Compound  Symmetry  Method  Volume, as a learned potential alone relaxes it [Å³ per atom]  Formation energy, as a learned potential alone relaxes it [eV per atom]  Energy above rivals, as a learned potential alone relaxes it [meV per atom]
Hf<sub>4</sub>Ti<sub>2</sub>SbAs<sub>2</sub>  I-4m2  a learned potential, which relaxed it where DFT didn't  18.68  -0.809  53
KNiCoF<sub>6</sub>  P4mm  a learned potential, which relaxed it where DFT didn't  13.35  -2.369  55
Cs<sub>3</sub>NiO<sub>6</sub>  P-1  a learned potential, which relaxed it where DFT didn't  22.43  -1.090  28
Cs3Mn2O5  I213  a learned potential, which relaxed it where DFT didn't  20.85  -1.651  246
Sr2NiUO6  P21/c  the learned potential PET-OMATPES, at its own relaxed structure and not DFT's  13.49  -2.940  5
RbRhPb<sub>3</sub>  P6<sub>3</sub>/mmc  the learned potential PET-MAD, at its own relaxed structure and not DFT's  30.24  -0.174  70
BaFeBe<sub>2</sub>H<sub>8</sub>  P-3m1  the learned potential PET-OMATPES, at its own relaxed structure and not DFT's  10.17  -0.194  77
HfNb<sub>8</sub>P  Cmcm  the learned potential PET-MAD, at its own relaxed structure and not DFT's  17.97  -0.321  20
GaOF  Pmmn  the learned potential PET-MAD, at its own relaxed structure and not DFT's  11.06  -2.394  60
CaLa2V2N6  I4/mmm  the learned potential PET-OMATPES, at its own relaxed structure and not DFT's  13.42  -1.381  44
Rb<sub>3</sub>Pd<sub>4</sub>Te<sub>6</sub>  R-3m  the learned potential PET-MAD, at its own relaxed structure and not DFT's  33.37  -0.677  60
CaBeO<sub>4</sub>H<sub>4</sub>  Cc  the learned potential PET-MAD, at its own relaxed structure and not DFT's  8.17  -1.877  49
KGdCuI5  C2/c  the learned potential PET-OMATPES, at its own relaxed structure and not DFT's  42.24  -1.282  46
lunar caustic  Pnma  the learned potential PET-MAD, at its own relaxed structure and not DFT's  12.96  -0.271  25
BeB<sub>2</sub>O<sub>4</sub>  P2<sub>1</sub>  a learned potential, which relaxed it where DFT didn't  9.41  -2.728  103
Li3Gd3Mg12Ru2  P4/mmm  a learned potential, which relaxed it where DFT didn't  21.74  -0.090  10
ZnCoSe<sub>2</sub>O<sub>6</sub>  P2<sub>1</sub>/c  a learned potential, which relaxed it where DFT didn't  11.21  -1.224  17
NaFeSe  P4/nmm  a learned potential, which relaxed it where DFT didn't  17.92  -0.591  191
RuAlGe  P4/nmm  the learned potential PET-MAD, at its own relaxed structure and not DFT's  15.87  -0.403  117
CdSn2Cl6  Amm2  the learned potential PET-MAD, at its own relaxed structure and not DFT's  26.29  -1.172  53
Cs<sub>3</sub>AuSn<sub>2</sub>  Cm  a learned potential, which relaxed it where DFT didn't  48.16  -0.266  57
ZrI<sub>2</sub>Br  C2/m  the learned potential PET-MAD, at its own relaxed structure and not DFT's  36.06  -1.246  36
Hf<sub>2</sub>SbTe<sub>5</sub>I  C2/m  the learned potential PET-MAD, at its own relaxed structure and not DFT's  34.94  -0.747  30
Mn<sub>2</sub>RhSb<sub>3</sub>  P6<sub>3</sub>/mmc  a learned potential, which relaxed it where DFT didn't  24.69  0.397  724